Simulation summary

compound, space group, functional, formation energy [eV/atom]
orthorhombic Ca3Pd2Au9, "Immm, no. 71", r²SCAN, -0.55
monoclinic Ag5InTe6, "C2/m, no. 12", r2SCAN+rVV10, -0.10
orthorhombic CuRh2F11, "Iba2, no. 45", r2SCAN+U+rVV10, -1.60
orthorhombic BaSn2Bi, "Cmcm, no. 63", r2SCAN+rVV10, -0.47